| Compound | System | Method | Remark | Result |
|---|---|---|---|---|
| LaScO3/AgTa0.25Sb0.75O3 heterojunction (substrate: KTaO3(001)) | - | a dielectric-dependent hybrid+SOC | this method failed a lab check: barrier for electrons | conduction-band edge of AgTa0.25Sb0.75O3 above that of LaScO3 -3.803 eV |
| SrHfO3/LaScO3 heterojunction (substrate: BaZr0.5Ti0.5O3(001)) | - | a dielectric-dependent hybrid+SOC | this method failed a lab check: barrier for electrons | conduction-band edge of LaScO3 above that of SrHfO3 0.197 eV |
| MoSi2 in contact with Si(110), with interfacial Er | - | DFT-r2SCAN | - | specific interfacial energy 1.21 J/m^2 |
| ML WSi2N4 on a PtTe electrode | - | r2SCAN+rVV10 with HSE06 band edges | this method failed a lab check: a barrier's change between two contacts, against spectra | n-type Schottky barrier 1.719 eV; p-type Schottky barrier 0.975 eV |
| Bi2Ti4O11(100) deposited on Bi2Te2S(0001) | - | r2SCAN+rVV10 | - | work of separation per unit area 0.17 J/m^2; d_min (film–substrate) 3.19 Å; interfacial dipole energy 0.22 eV |
| Hf5Ga3 on ZnO(0001) | - | r2SCAN with HSE06 band edges | this method failed its lab check | n-type Schottky barrier -0.41 eV; p-type Schottky barrier 2.91 eV |
| substitutional Se impurity (Ge or Si site) at the SiO2/Si0.75Ge0.25(001) interface | sheet concentration of 0.83×10¹⁴ atoms/cm² | DFT-r2SCAN | another sort of site lies lower; an idealized interface; this method failed its lab check | segregation energy from bulk Si0.75Ge0.25 0.10 eV; upward shift of the SiO2 band edges relative to those of Si0.75Ge0.25 caused by the dopant 0.13 eV |
| I-4 Ni3P(110) on F-43m AlP(110) | - | r2SCAN+rVV10 | - | d_min (film–substrate) 2.18 Å; interfacial dipole energy 0.00 eV |
| film of largely disordered La3Lu on a-ZrO2 | - | DFT-r2SCAN | a learned potential made the glass | vacuum work function of the electrode cleaved from the insulator 2.870 eV; unrelaxed W_sep 4.692 J/m^2 |
| CuAl2(110) deposited on trigonal SiO2(01-11) | - | r2SCAN+rVV10 | - | d_min (film–substrate) 1.88 Å; interfacial dipole energy 0.16 eV |
| SrGa2Te4(010) deposited on MgAl2C2(0001) | - | r2SCAN+rVV10 | - | work of separation per unit area 0.46 J/m^2; d_min (film–substrate) 2.99 Å; interfacial dipole energy -0.37 eV |
| Pm-3m TaIr3(100) on Fdd2 Ag2O3(010) | - | r2SCAN+rVV10 | this method failed a lab check: work of separation | work of separation per unit area 7.45 J/m^2 |